DFT results

Within DFT-PBEsol, Au$_2$In$_3$Sb (R3m) is found to have an electronic DOS in a window of about ±0.2 eV centered on the Fermi energy of 0.372 states/eV per atom, a polycrystalline shear modulus in the Voigt-Reuss-Hill approximation of 16.76 GPa, a Young's modulus (Voigt–Reuss–Hill average) of 46.84 GPa, an elastic stiffness constant C$_{11}$ of 99.59 GPa, an elastic stiffness constant C$_{12}$ of 63.89 GPa and an elastic stiffness constant C$_{13}$ of 64.55 GPa.

Within DFT-PBEsol, Ca$_3$Fe$_2$CuO$_6$ (C2/m) is found to have a bulk modulus K of 116 GPa.

Within r2SCAN0, Zr4Pt3NiGe4 (R3m) is found to have a calculated bandgap energy of 1.92 eV.

Pb$_2$AlTaO$_6$ (P4/mmm) was studied in MACE-MPA-0 (machine-learned potential), where its enthalpy of formation equals -2.35 eV atom⁻¹.

HfTiBS (P6$_3$mc) was studied in DFT-PBEsol, where its bulk modulus K equals 161 GPa.

RbK2InCl4 (P2/m, monoclinic) was studied in DFT-HSE06, where its calculated bandgap energy equals 4.35 eV.

Within DFT-HSE06, AgAuSn$_8$ (C222) (+1% biaxial strain in the (100) plane) is found to have an atomic volume of 25.8 Å3/atom.

MgCd$_3$SeTe$_3$ (Pmm2) (-2% uniaxial strain along [010]) was studied in PET-MAD-S 1.6 (machine-learned potential), where its ΔE vs. the undeformed cell equals 1.677 meV per atom and its uniaxial tensile stress (negative in compression) equals -0.826 GPa.

TaIrAl (P-62m) was studied in DFT-r2SCAN, where its cell parameter a equals 7.431 Å, its lattice constant c equals 2.922 Å, its mass density equals 14.27 g/cc and its ⟨d$_{NN}$⟩ equals 2.664 Å.

Within DFT-PBEsol, Sr2MnO2Cl2 (I4/mmm) (-0.8% uniaxial strain along [001]) is found to have an atomic volume of 17.5 Å3/atom.

SnHgS$_2$ (R3m) was studied in DFT-PBEsol (remark: doubtful), where its electron effective mass equals 0.16 m0.

Ba2Cu2CoO2Se2 (I4/mmm) was studied in SCAN+rVV10, where its electronic DOS in a window of about ±0.2 eV centered on the Fermi energy equals 0.249 states/eV per atom, its electron spin polarization in an energy window around E$_F$ equals -71.15 % and its highest spin moment of any atom equals 2.487 Bohr magnetons.

ScHAt$_2$ (P6$_3$/mmc) was studied in rVV10, where its frequency of the lowest Γ-point optical mode (negative values denote imaginary frequencies) equals 12.61 cm⁻¹.

Cd2TeS (P-4m2) was studied in PBEsol+D3, where its calculated bandgap energy equals 0.63 eV.

MnFe$_2$In$_3$ (Cmmm) was studied in r2SCAN+rVV10, where its atomic volume equals 16.8 Å3/atom.

Within SCAN, NaAlSnPbO$_6$ (R3) is found to have an atomic volume of 11.7 Å3/atom.

Within DFT (LDA), VMo (Cmmm) is found to have an electronic DOS in a window of about ±0.2 eV centered on the Fermi energy of 0.807 states/eV per atom and a ⟨v$_F$⟩ of 5.606 10⁵ m/s.

MgHfRuRh (F-43m) was studied in rSCAN, where its atomic volume equals 15.8 Å3/atom.

Within HISS+SOC, Hf$_3$TaO (Pm$\bar{3}$m) (+4.5% uniaxial strain along [110]) is found to have an electronic DOS in a window of about ±0.2 eV centered on the Fermi energy of 0.354 states/eV per atom, a ΔE vs. the undeformed cell of 28.18 meV per atom and a uniaxial tensile stress (negative in compression) of 10.79 GPa.

CdZn$_5$S$_4$Se$_2$ (P3m1) was studied in r2SCAN+D4, where its atomic volume equals 21.2 Å3/atom.

RaPbTeO$_6$ (P312) was studied in PET-MAD-S 1.6 (machine-learned potential), where its elastic stiffness constant C$_{44}$ equals 40.34 GPa, its Poisson's ratio (Voigt–Reuss–Hill average) equals 0.290, its v$_L$ (polycrystal) equals 4.223 km/s, its polycrystalline transverse sound velocity equals 2.297 km/s and its Debye characteristic temperature from elastic data equals 295.4 K.

Mg$_2$CdHgTe$_4$ (P3m1) (+1% biaxial strain in the (0001) plane) was studied in DD-r2SCANH, where its calculated bandgap energy equals 1.36 eV.

Within DFT-HSE06, MgNi$_2$Cu$_3$ (P6/mmm) is found to have a bulk modulus K of 118 GPa.

Within DFT-r2SCAN, MgCu$_2$SiS$_4$ (I$\bar{4}$2m) (remark: without LO-TO splitting) is found to have a highest optical phonon frequency at Γ of 503 cm⁻¹.